HSE06+rVV10 on r²SCAN+rVV10 geometries predicts that Zn single atom on freestanding 1H-MoS₂ (monolayer) with a 21.8° tilt grain boundary of 5-7 dislocation cores and Mo-Mo bonds (remark: not checked against measurements; leaving the opening costs more) has an out-of-plane migration barrier through the layer from the landing site of 0.91 eV.

r²SCAN+rVV10 on rev-vdW-DF2 geometries predicts that one Ta atom on free-standing pristine monolayer 1H-TaS2 (remark: not checked against measurements; noisy, as this method makes the sheet falsely magnetic) has an out-of-plane migration barrier through the layer from the landing site of 2.94 eV.

r²SCAN+rVV10 gives single Fe atom on suspended single-layer 1H-MoS₂ with one V_S in the top face (remark: not checked against measurements; assumes that the spin changes freely) an Ea for penetration of the sheet from above, from the landing site of 3.48 eV and a penetration barrier from below, relative to the landing site of 2.07 eV.

r²SCAN+rVV10 gives one Ni atom on free-standing monolayer h-BN with a six-atom hole (one ring) (remark: not checked against measurements; the atom falls into the opening, which then holds it; leaving the opening costs more) an out-of-plane migration barrier through the layer from the landing site of 0.00 eV.

r²SCAN+rVV10 gives an Li atom adsorbed on free-standing defective graphene with a tetravacancy, one C and its first-neighbour shell being absent (remark: not checked against measurements; leaving the opening costs more) an out-of-plane migration barrier through the layer from the landing site of 0.09 eV.

rev-vdW-DF2 on r²SCAN+rVV10 geometries predicts that Cr single atom on free-standing 1L h-BN with a four-atom vacancy cluster (one N plus three neighbours) whose 6 rim atoms are substituted by O (remark: not checked against measurements) has an out-of-plane migration barrier through the layer from the landing site of 0.46 eV.

r²SCAN+rVV10 gives one Sb atom on free-standing monolayer 1H-MoSe2 with a vacancy of one Mo and three of its Se neighbours (cut from the upper face) (remark: not checked against measurements; leaving the opening costs more) an Ea for penetration of the sheet from above, from the landing site of 0.96 eV and a penetration barrier from below, relative to the landing site of 0.88 eV.

RPBE on rev-vdW-DF2 geometries predicts that isolated Li atom on substrate-free 1H-TaS₂ single layer with a through-thickness S divacancy, one S atom missing from each face at the same lateral site (remark: not checked against measurements; assumes that the spin changes freely) has an out-of-plane migration barrier through the layer from the landing site of 2.81 eV.

HSE06+rVV10 on r²SCAN+rVV10 geometries gives one Ti atom on free-standing monolayer 1H-WSe2 with two Se vacancies, one in each face and as close as they can be (remark: not checked against measurements; leaving the opening costs more) an out-of-plane migration barrier through the layer from the landing site of 2.27 eV.

r²SCAN+rVV10 gives a single Rh atom adsorbed on a free-standing 1H-MoS₂ monolayer containing one substitutional Nb at one Mo site (remark: not checked against measurements; assumes that the spin changes freely) an out-of-plane migration barrier through the layer from the landing site of 4.10 eV.

r²SCAN+rVV10 predicts that single Ti atom on unsupported 1H-phase WS₂ monolayer with one W atom removed (remark: not checked against measurements; the atom falls into the opening, which then holds it; leaving the opening costs more) has an out-of-plane migration barrier through the layer from the landing site of 0.00 eV.

HSE06+rVV10 on r²SCAN+rVV10 geometries predicts that one Mn atom on unsupported monolayer h-BN with a hole formed by removing one N and its three neighbours, its 6 rim atoms each bonded to one H (remark: not checked against measurements) has an out-of-plane migration barrier through the layer from the landing site of 1.56 eV.

r²SCAN+rVV10 gives Pd single atom on freestanding 1H-MoS₂ (monolayer) with a 21.8° tilt grain boundary of 5-7 dislocation cores and S-S bonds (remark: not checked against measurements; a trap on the path costs more to leave; assumes that the spin changes freely; leaving the opening costs more) an out-of-plane migration barrier through the layer from the landing site of 0.72 eV.

HSE06+rVV10 on r²SCAN+rVV10 geometries gives one Ru atom on unsupported monolayer h-BN with a hole formed by removing one N and its three neighbours, its 6 rim atoms each bonded to one H (remark: not checked against measurements; assumes that the spin changes freely) an out-of-plane migration barrier through the layer from the landing site of 0.97 eV.

RPBE-D3(0) on r²SCAN+rVV10 geometries gives one Br atom on defective freestanding ML h-BN (single V_N) (the relaxed defect's two sides differ, and one is called the upper) (remark: r2SCAN+rVV10 missed the one such barrier measured; the atom probably desorbs more easily than it passes; assumes that the spin changes freely; partly strain, at r2SCAN+rVV10's lattice constant) a barrier to pass through the sheet from where it lands (from above) of 6.88 eV and a barrier to pass through the sheet from where it lands (from below) of 6.88 eV.

RPBE on r²SCAN+rVV10 geometries predicts that single Zr atom on freestanding pristine graphene (remark: not checked against measurements; assumes that the spin changes freely) has an out-of-plane migration barrier through the layer from the landing site of 6.46 eV.